TASK run on indium vacancy with 3 incorporated hydrogen atoms near the interface of amorphous HfO2 on amorphous In2O3, 3.0 Å into the a-In2O3 from interface 1 (remark: one site in one model; a metastable level in HSE06; the glass itself may hold the carrier; the same calculation in HSE06 missed its lab check) finished: (+3/+2) charge transition level above the VBM of amorphous In2O3 = 0.01 eV, (+2/+1) charge transition level above the VBM of amorphous In2O3 = 0.94 eV